Computed values

Compound, Space group, Method, ΔEf [eV/atom]
LaAuAgGe2, I-4m2, PET-MAD-S 1.6 (machine-learned potential), -0.58
Bi2In3SbS6, #8, vdW-DF2, -0.51
Ge3Si, #122, HSE06, 0.01
InAlSc4N6, #65, r2SCAN, -1.59